According to r2SCAN, MoW2C3 [R32] (remark: doubtful: it includes the strain energy of another functional's geometry) has an energy of mixing from WC and MoC in the P-6m2 structure of -0.181 meV/atom.